DFT results

An O atom (bonded to 1 In and 3 Zn; 3.79 Å from the defect) at an O vacancy (charge +2; the missing O was bonded to 1 In, 1 Ga and 2 Zn; nearest metals Zn at 2.1 Å, Zn at 2.2 Å, Ga at 2.2 Å, In at 2.3 Å and Ga at 2.9 Å) in InGaZnO$_{4}$ quenched into the amorphous state at 3 K ps⁻¹ was studied in LAK on r2SCAN geometries (remark: such values missed their lab check; a learned potential made the glass; the sign means little, as η is near 1), where its quadrupole coupling C_Q of ¹⁷O equals -0.99 MHz.